Simulation summary

Calculations on the reaction CH3CHI* → CH2CHI* + H* on Ru(0001) with harmonic transition-state theory on r2SCAN+rVV10//rev-vdW-DF2 (remark: the same calculation in rev-vdW-DF2 missed its lab check on barriers; a reactant or product has no intact minimum; further bonds break past the saddle) yield a log10 of the forward rate constant in s⁻¹ (200 °C) of 13.0, a log10 of the forward rate constant in s⁻¹ (300 °C) of 13.1 and a log10 of the forward rate constant in s⁻¹ (400 °C) of 13.1.

Calculations on the reaction SiH2Br* → SiHBr* + H* on Mo(110) with harmonic transition-state theory on rev-vdW-DF2 (remark: this method missed its lab check on barriers) yield a log10 of the forward rate constant in s⁻¹ (200 °C) of 12.7, a log10 of the forward rate constant in s⁻¹ (300 °C) of 12.8, a log10 of the forward rate constant in s⁻¹ (400 °C) of 12.9 and a log10 of the backward rate constant in s⁻¹ (300 °C, per site at unit coverages) of 8.3.